First-principles data

- Fe8Co2AlSn (I4/mmm): DFT (PBEsol) transverse speed of sound in a polycrystal 3.328 km/s, elastic Debye temperature 486.2 K
- monoclinic Al2In2SnO8 (C2/m, no. 12): DFT (PBEsol) transverse speed of sound in a polycrystal 3.407 km/s, elastic Debye temperature 486.2 K
- orthorhombic RhPtNi2Cu4 (Fmm2, no. 42): PET-OMat-S (machine-learned potential) transverse speed of sound in a polycrystal 2.382 km/s, elastic Debye temperature 343.7 K
- orthorhombic Ca2MgVO4 (Cmmm, no. 65): PET-OMat-S (machine-learned potential) (remark: not the ground state) transverse speed of sound in a polycrystal 4.651 km/s, elastic Debye temperature 665.2 K
- orthorhombic K2Li4BiAs (Pmm2, no. 25): MACE-MPA-0+D3(BJ) (machine-learned potential) transverse speed of sound in a polycrystal 2.028 km/s, elastic Debye temperature 230.7 K
- hexagonal CoNi5 (P-62m, no. 189): DFT (PBEsol) transverse speed of sound in a polycrystal 3.193 km/s, elastic Debye temperature 487.4 K
- Ti2CuAg3 (P-6m2): PET-OMAD-S (machine-learned potential) transverse speed of sound in a polycrystal 2.238 km/s, elastic Debye temperature 300.1 K
- monoclinic Y2SnSe4 (C2/m, no. 12): DFT (PBEsol) transverse speed of sound in a polycrystal 2.029 km/s, elastic Debye temperature 220.2 K